Calculated properties

MACE-MPA-0 (machine-learned potential) run on intermetallic CrCu₈ [I4/mmm, no. 139] finished: shear modulus (Hill average) = 41.54 GPa, Young's modulus (Hill average) = 112.4 GPa, elastic constant C11 = 206.3 GPa, elastic constant C12 = 62.49 GPa, elastic constant C13 = 117.1 GPa, elastic constant C33 = 140.2 GPa
SevenNet-0 (machine-learned potential) run on CaPt3Ga2 [P6/mmm] finished: shear modulus (Hill average) = 34.39 GPa, Young's modulus (Hill average) = 95.61 GPa, elastic constant C11 = 178.3 GPa, elastic constant C12 = 115.7 GPa, elastic constant C13 = 124.7 GPa, elastic constant C33 = 230.8 GPa